DFT results

With GGA-PBEsol, we obtain for AlGa3S2Te4 (P1) a mean electronic relative permittivity of 8.795 and a long-wavelength refractive index (mean over directions) of 2.966.
Calculations on B1 titanium monocarbide (under uniaxial strain of +1.5% in the [001] direction, other dimensions fixed) with PET-MAD-S 1.6 (machine-learned potential) (remark: without LO-TO splitting) yield a highest zone-center phonon of 467 cm-1.
With MACE-MPA-0 (machine-learned potential), we obtain for Li₅CuO₄ (C2/m, #12) (-1% biaxial strain parallel to (100)) an energy relative to the unstrained cell of 0.934 meV/atom and a mean in-plane stress, positive in tension of -1.500 GPa.
Calculations on CaAl2TiO6 (R3) with HSE12 yield a calculated smallest direct gap of 5.506 eV.